formula, system, method, remark, number of broken back bonds per cell
"hydroxylated α-Al2O3(1-102), with 4.1 terminal OH and 4.1 bridging OH per nm², after adsorbing 1.6 HCl per nm²", cell area 1.22 nm², r2SCAN+rVV10, the starting surface has a lower form, 0
"initially bare tetragonal SrTiO3(001), TiO2-ended, after replacing 0.8 O per nm² by S", cell area 1.21 nm², r2SCAN+rVV10, "a rebuilt layer, which a real surface needn't reach", 1
"GaN(0001), with NH2 on three in four of the top Ga atoms and NH3 on the rest, after replacing 1.0 NH2 per nm² by Cl", 1.05 nm² cell, r2SCAN+rVV10, the polar slab has an unscreened field, 0
"diamond(100)-(2×1), with one H on each dimer atom, after adsorbing 7.9 O per nm²", 1.01 nm² cell, r2SCAN+rVV10, -, 0